DFT results

With r2SCAN+rVV10, we obtain for the reaction O-SiH(NMe2)2* + NH3 → O-Si(NH2)(NMe2)2* + H2 (co-reactant's ligand exchange; following O-H* + SiH(NMe2)3 → O-SiH(NMe2)2* + HNMe2; the grafted Si is bonded to one O of the surface) on hydroxylated α-cristobalite SiO$_2$(101) (single silanols, 4.9 OH/nm²) (calculated in a cell of 1.63 square nanometers) an imaginary wavenumber of the transition state (lower limit) of 564 1/cm.

With r2SCAN+rVV10, we obtain for the etch step (*C)2(*CH)CH + H2O(g) → (*C)2(*CH)C(OH) + H2(g) (H2O replacing H) on diamond(100)-(2×1) with 1 H per dimer carbon (2 per dimer) (computational cell spanning 1.01 nm² in the surface plane) (remark: so low a frequency is only rough) a lower bound for the imaginary wavenumber at the transition state of 193 1/cm.